formula  symmetry  system  theory  remark  result
Cu  Fm-3m  step along [1-10] on the (110) surface, unreconstructed, one layer high, from the vicinal (9 9 -1) surface with terraces 16.1 Å wide, for the Cu atom with 9 neighbours within 3.03 Å  DFT-PBEsol  -  atomic shift from the bulk-truncated position perpendicular to the vicinal plane (positive toward the vacuum) -0.01 Å; average bond length change relative to bulk -0.7 %; centre of gravity of the occupied d states referenced to the Fermi energy -2.57 eV
cubic AlNi(110)  #221  16.2 Å slab, relaxed in the 1×1 cell, cut between atomic planes 2.02 Å apart, with Ni and Al outermost on both sides, for the Al atom 2.09 Å below the outermost atom  DFT-r2SCAN  -  out-of-plane displacement Δz from the bulk site (positive outward) 0.01 Å; in-plane displacement from the bulk position 0.00 Å; net Bader charge 1.90 e; minimum Al-Ni distance 2.39 Å
WSi2  -  step along [3-31] on the (110) surface, C11b structure, unreconstructed, one layer high, from the vicinal (4 3 -3) surface with terraces 7.9 Å wide, for the W atom with 6 neighbours within 3.13 Å  DFT-PBEsol  -  atomic shift from the bulk-truncated position perpendicular to the vicinal plane (positive toward the vacuum) -0.14 Å; average bond length change relative to bulk -3.6 %; centre of gravity of the occupied d states referenced to the Fermi energy -2.28 eV
TiN  Fm-3m  open step along [11-2] on the N-ended (111) surface, unreconstructed, one layer high, from the vicinal (153) surface with terraces 4.5 Å wide, lowest-energy edge termination in PBEsol at midway chemical potentials, whose least coordinated atom is N with 3 neighbours, with 1 fewer N atom per period than the crystal and its terraces would have, for the Ti atom with 4 neighbours within 2.53 Å  DFT-PBEsol  -  atomic shift from the bulk-truncated position perpendicular to the vicinal plane (positive toward the vacuum) -0.21 Å; average bond length change relative to bulk -6.9 %; centre of gravity of the occupied d states referenced to the Fermi energy -3.58 eV
hexagonal Ru  #194  step running along the [$\bar{1}$2$\bar{1}$0] direction on the (10$\bar{1}$0) facet, unreconstructed, terrace ending in a close pair of planes, one layer high, from the vicinal (20-21) surface with terraces 8.5 Å wide, lowest-energy edge termination in PBEsol, whose least coordinated atom is Ru with 8 neighbours, for the Ru atom with 10 neighbours within 3.15 Å  DFT-PBEsol  -  atomic shift from the bulk-truncated position perpendicular to the vicinal plane (positive toward the vacuum) -0.02 Å; average bond length change relative to bulk -0.5 %; centre of gravity of the occupied d states referenced to the Fermi energy -2.98 eV
CoSi$_{2}$  -  {100}-microfaceted close-packed step (A step) on the (111) surface, fluorite structure, unreconstructed, terrace ending in a whole Si-Co-Si layer, one layer high, from the vicinal (112) surface with terraces 8.7 Å wide, lowest-energy edge termination in PBEsol at midway chemical potentials, whose least coordinated atom is Si with 5 neighbours, with 1 more Si atom per period than the crystal and its terraces would have, for the Si atom with 6 neighbours within 2.76 Å  DFT-PBEsol  -  atomic shift from the bulk-truncated position perpendicular to the vicinal plane (positive toward the vacuum) -0.09 Å; average bond length change relative to bulk -1.8 %
cubic Mo  #229  [01$\bar{1}$] step (for a miscut toward (111)) on the (211) surface, unreconstructed, one layer high, from the vicinal (322) surface with terraces 9.0 Å wide, for the Mo atom with 13 neighbours within 3.25 Å  DFT-PBEsol  -  atomic shift from the bulk-truncated position perpendicular to the vicinal plane (positive toward the vacuum) 0.09 Å; average bond length change relative to bulk -0.8 %; centre of gravity of the occupied d states referenced to the Fermi energy -2.67 eV
Ir  Fm-3m  kink in the step along [011] on the (100) surface, unreconstructed, from the vicinal (11 -2 1) surface with kinks 8.1 Å apart and terraces 9.9 Å wide, mean over the Ir atoms with 7 neighbours within 3.25 Å  DFT-PBEsol  -  atomic shift from the bulk-truncated position perpendicular to the vicinal plane (positive toward the vacuum) -0.16 Å; average bond length change relative to bulk -2.5 %; centre of gravity of the occupied d states referenced to the Fermi energy -2.88 eV
RuAl  Pm-3m  step along [1-10] on the (110) surface, unreconstructed, one layer high, from the vicinal (3 3 -1) surface with terraces 8.9 Å wide, lowest-energy edge termination in PBEsol at midway chemical potentials, whose least coordinated atom is Al with 7 neighbours, with 0.5 more Al atoms per period than the crystal and its terraces would have, for the Al atom with 13 neighbours within 3.09 Å  DFT-PBEsol  -  atomic shift from the bulk-truncated position perpendicular to the vicinal plane (positive toward the vacuum) 0.02 Å; average bond length change relative to bulk -0.2 %
hexagonal TaN(10$\bar{1}$0)  #187  WC-type structure, 17.8 Å slab, relaxed in the 1×1 cell, cut between atomic planes 1.70 Å apart, with N outermost on one side and Ta on the other, on the side cut with N outermost, for the outermost N atom  DFT-r2SCAN  -  out-of-plane displacement Δz from the bulk site (positive outward) -0.19 Å; in-plane displacement from the bulk position 0.00 Å; net Bader charge -1.57 e; minimum N-Ta distance 2.143 Å
BaTiO3  P4mm  (100) surface, tetragonal perovskite structure, 15.9 Å slab, relaxed in the 1×1 cell, cut between atomic planes 1.99 Å apart, with Ti and O outermost on one side and Ba and O on the other, on the side cut with Ba and O outermost, for the outermost O atom  DFT-r2SCAN  in r2SCAN the structure is unstable, or nearly so, even before it's strained; may depend on the slab's thickness  out-of-plane displacement Δz from the bulk site (positive outward) -0.06 Å; in-plane displacement from the bulk position 0.01 Å; net Bader charge -1.34 e; minimum O-Ti distance 1.883 Å
cubic Al  #225  {100}-microfaceted close-packed step (A step) on the (111) surface, unreconstructed, one layer high, from the vicinal (112) surface with terraces 6.6 Å wide, for the Al atom with 10 neighbours within 3.41 Å  DFT-PBEsol  -  atomic shift from the bulk-truncated position perpendicular to the vicinal plane (positive toward the vacuum) 0.12 Å; average bond length change relative to bulk 0.7 %
cubic AlRh(110)  #221  16.8 Å slab, relaxed in the 1×1 cell, cut between atomic planes 2.10 Å apart, with Rh and Al outermost on both sides, for the Rh atom 2.22 Å below the outermost atom  DFT-r2SCAN  -  out-of-plane displacement Δz from the bulk site (positive outward) -0.05 Å; in-plane displacement from the bulk position 0.00 Å; net Bader charge -1.89 e; minimum Rh-Al distance 2.526 Å
Pt  Fm-3m  kink in the A step (close-packed, with a square microfacet) on the (111) surface, unreconstructed, from the vicinal (15 13 23) surface with kinks 12.5 Å apart and terraces 9.1 Å wide, mean over the Pt atoms with 9 neighbours within 3.32 Å  DFT-PBEsol  -  atomic shift from the bulk-truncated position perpendicular to the vicinal plane (positive toward the vacuum) -0.01 Å; average bond length change relative to bulk -0.7 %; centre of gravity of the occupied d states referenced to the Fermi energy -2.84 eV
ScAl$_{3}$  -  open step edge parallel to [11$\bar{2}$] between (111) terraces, L12 structure, unreconstructed, one layer high, from the vicinal (243) surface with terraces 8.6 Å wide, lowest-energy edge termination in PBEsol at midway chemical potentials, whose least coordinated atom is Sc with 6 neighbours, with 0.33 more Sc atoms per period than the crystal and its terraces would have, for the Sc atom with 11 neighbours within 3.46 Å  DFT-PBEsol  -  atomic shift from the bulk-truncated position perpendicular to the vicinal plane (positive toward the vacuum) 0.01 Å; average bond length change relative to bulk 0.4 %; centre of gravity of the occupied d states referenced to the Fermi energy -1.65 eV
TiAl  P4/mmm  (111) surface, L10 structure, 16.2 Å slab, relaxed in the 1×1 cell, cut between atomic planes 2.31 Å apart, with Ti and Al outermost on both sides, for the Ti atom 0.16 Å below the outermost atom  DFT-r2SCAN  r2SCAN probably overstates the clean faces' magnetism  out-of-plane displacement Δz from the bulk site (positive outward) -0.08 Å; in-plane displacement from the bulk position 0.07 Å; net Bader charge 0.71 e; closest Ti–Ti separation 2.697 Å; atomic moment μ$_{at}$ 0.94 Bohr magnetons
hexagonal Be(01$\bar{1}$2)  #194  15.8 Å slab, relaxed in the 1×1 cell, cut between atomic planes 0.44 Å apart, for the Be atom 0.75 Å below the outermost atom  DFT-r2SCAN  -  out-of-plane displacement Δz from the bulk site (positive outward) 0.06 Å; in-plane displacement from the bulk position 0.09 Å; closest Be–Be separation 2.129 Å
tetragonal MoSi$_{2}$(103)  #139  C11b structure, 16.2 Å slab, relaxed in the 1×1 cell, cut between atomic planes 2.00 Å apart, with Mo and Si outermost on both sides, for the Si atom 2.01 Å below the outermost atom  DFT-r2SCAN  r2SCAN probably overstates the clean faces' magnetism  out-of-plane displacement Δz from the bulk site (positive outward) 0.02 Å; in-plane displacement from the bulk position 0.00 Å; net Bader charge -0.01 e; minimum Si-Mo distance 2.527 Å
cubic Rh  #225  open step edge parallel to [11$\bar{2}$] between (111) terraces, unreconstructed, one layer high, from the vicinal (132) surface with terraces 5.3 Å wide, for the Rh atom with 10 neighbours within 3.20 Å  DFT-PBEsol  -  atomic shift from the bulk-truncated position perpendicular to the vicinal plane (positive toward the vacuum) 0.01 Å; average bond length change relative to bulk -0.4 %; centre of gravity of the occupied d states referenced to the Fermi energy -2.76 eV
cubic Si(311)  #227  18.0 Å slab, relaxed in the 1×1 cell, cut between atomic planes 0.41 Å apart, for the Si atom 2.09 Å below the outermost atom  DFT-r2SCAN  -  out-of-plane displacement Δz from the bulk site (positive outward) 0.00 Å; in-plane displacement from the bulk position 0.01 Å; net Bader charge 0.06 e; closest Si–Si separation 2.351 Å
SiC  P63mc  (10-11) surface, 4H polytype, 15.5 Å slab, relaxed in the 1×1 cell, cut between atomic planes 0.48 Å apart, with Si outermost on one side and C on the other, on the side cut with Si outermost, for the outermost Si atom  DFT-r2SCAN  may depend on the slab's thickness  out-of-plane displacement Δz from the bulk site (positive outward) -0.07 Å; in-plane displacement from the bulk position 1.09 Å; net Bader charge 1.92 e; minimum Si-C distance 1.883 Å; atomic moment μ$_{at}$ 0.24 Bohr magnetons
cubic AlIr(110)  #221  16.9 Å slab, relaxed in the 1×1 cell, cut between atomic planes 2.12 Å apart, with Ir and Al outermost on both sides, for the outermost Al atom  DFT-r2SCAN  -  out-of-plane displacement Δz from the bulk site (positive outward) 0.12 Å; in-plane displacement from the bulk position 0.00 Å; net Bader charge 1.88 e; minimum Al-Ir distance 2.6 Å
NiSi2  -  B step (close-packed, with a triangular microfacet) on the (111) surface, fluorite structure, unreconstructed, terrace ending in a whole Si-Ni-Si layer, one layer high, from the vicinal (221) surface with terraces 11.0 Å wide, second lowest-energy edge termination in PBEsol at midway chemical potentials, whose least coordinated atom is Ni with 4 neighbours, with 1 fewer Si atom per period than the crystal and its terraces would have, for the Ni atom with 6 neighbours within 2.80 Å  DFT-PBEsol  -  atomic shift from the bulk-truncated position perpendicular to the vicinal plane (positive toward the vacuum) -0.11 Å; average bond length change relative to bulk -1.9 %; centre of gravity of the occupied d states referenced to the Fermi energy -2.88 eV
hexagonal GaN(11$\bar{2}$0)  #186  wurtzite structure, 19.1 Å slab, relaxed in the 1×1 cell, cut between atomic planes 1.59 Å apart, with Ga and N outermost on both sides, for the outermost N atom  DFT-r2SCAN  -  out-of-plane displacement Δz from the bulk site (positive outward) 0.01 Å; in-plane displacement from the bulk position 0.01 Å; net Bader charge -1.53 e; minimum N-Ga distance 1.835 Å